Computed values

Na2AuCoO4 (Pm), +2% biaxial strain in the (100) plane by r²SCANh → magnetic moment 0.00 μ_B/atom
CuCrO2 (P63/mmc), AFM ↑↓↑↓ by WC → magnetic moment 0.00 μ_B/atom
Li5CoSeO2 (P4/mmm) by DD-r²SCANH → magnetic moment 0.22 μ_B/atom
Ni2MnGa (I4/mmm) by DFT (LDA) → magnetic moment 0.95 μ_B/atom [experiment: Ni2MnGa (Fm-3m): saturation moment per atom 1.05 μB]
AgNi2IO6 (R3), -2% (0001) biaxial strain by HISS (remark: not the ground state) → magnetic moment 0.40 μ_B/atom
MnFe5CoNi (Immm), +3% biaxial strain in the (001) plane by r²SCAN-L → magnetic moment 2.18 μ_B/atom
Hf4Fe3Co (Pmmm) by DFT-PBEsol → magnetic moment 0.13 μ_B/atom
Hf2Ti2Cr3N7 (R3m), under 12 GPa pressure by TM → magnetic moment 0.42 μ_B/atom
HfPdFeGa (I-4m2), shear strain of +3.6% between the [001] and [110] directions by DFT-r2SCAN → magnetic moment 0.00 μ_B/atom
TaMnCo6 (P4/mmm), keeping the TaMnRh6 lattice by DFT-PBEsol → magnetic moment 1.35 μ_B/atom
ZnMnPd6 (P4/mmm) by DFT-r2SCAN → magnetic moment 0.63 μ_B/atom
ZrMn2Pd9 (P4/mmm), +2.4% axial strain in the [100] direction by DFT-PBEsol → magnetic moment 0.70 μ_B/atom
AuAgCo2In2 (P3m1) by PBEsol+SOC → magnetic moment 0.35 μ_B/atom
RuCo8 (I4/mmm) by TM → magnetic moment 1.58 μ_B/atom
Ni2CoAl3 (P3m1) by AM05 → magnetic moment 0.24 μ_B/atom
C6H18Cr2N12 (R-3), under 1 GPa pressure by rVV10 → magnetic moment 0.16 μ_B/atom
FePt3Ni2 (P-1), P-1 ordering by DFT-HSE06 → magnetic moment 1.09 μ_B/atom
Ti3Cu4 (I4/mmm), +2.4% biaxial strain in the (001) plane by DFT-r2SCAN → magnetic moment 0.06 μ_B/atom
Cs2KVF6 (Fm-3m) by LDA (VWN) → magnetic moment 0.20 μ_B/atom
Ce2O3 (P-3m1), -1.5% (11-20) biaxial strain by DFT-r2SCAN → magnetic moment 0.40 μ_B/atom
IrCo2Ni8 (C2/m), -3% axial strain in the [010] direction by DFT-PBEsol → magnetic moment 0.77 μ_B/atom
Rb2CoF4 (I4/mmm), -2% axial strain in the [110] direction by DFT-HSE06 → magnetic moment 0.43 μ_B/atom
URuSb2 (P4/nmm) by DFT-r2SCAN → magnetic moment 0.57 μ_B/atom
MnGeO2 (P4/nmm) by rev-vdW-DF2 → magnetic moment 0.99 μ_B/atom